crystal & system & functional & remark & result \\
\hline
F-terminated Si(100)-(2×1) (one F per dimer atom) & etch step (*Ge)(*Si)(*SiF)SiF + F2(g) → (*Si)(*SiF)SiF2 + *GeF (F2 breaking the Si-Ge back bond; Ge in place of one of the site's Si neighbours), 1.18 nm² surface cell & r2SCAN+rVV10 & - & change in the cell's outward dipole (after the step, with any gaseous product gone, from the surface before the step) -0.14 e Å \\
PF$_3$-precovered (1.7 nm⁻²), Si-terminated NiSi$_2$(111) with adsorbed SiH$_3$ & surface cell area 1.15 nm² & r2SCAN+rVV10//rev-vdW-DF2 & the same calculation in rev-vdW-DF2 missed its lab check on clean surfaces; an adsorbed state may be short-lived & formation energy (against SiH4(g) and H2(g)) -0.79 eV; change in adsorption energy from the clean surface (positive if weaker) -0.03 eV \\
zircon (ZrSiO$_4$) & nearest-neighbor $\mathrm{V_{O}}$–$\mathrm{V_{O}}$ pair, charge -3, spin 1/2, about C1 symmetry, nucleus: Zr with 6 O at 2.13 to 2.72 Å and 1 Zr at 3.09 Å, 3.09 Å from the atom with the most spin & r2SCAN on HSE06 geometries & hardly checked against measurements for such a metal; the orbital term is left out, and may be large; the isotropic part lacks core polarization; in a test radical the isotropic part was over 25% off the all-electron value & axial ⁹¹Zr hyperfine coupling b (A∥ = a + 2b) -9.79 MHz \\
amorphous LaAlO3 & one H2O molecule & r2SCAN on r2SCAN+rVV10 geometries & not checked against measurements; a learned potential made the glass; for the intact gas, which may also react with the glass; may be too low, as a cell with no path isn't counted; in some cells the gas reacts beyond the saddle, or one of the path's saddles is unconfirmed, so the barrier may be too low, or a lower path may be missing & barrier to permeation (highest point of the easiest path through the glass, relative to the free gas, median from one cell) 1.78 eV; barrier to diffusion (highest point of the easiest path through the glass, relative to the lowest site, median from one cell) 2.67 eV \\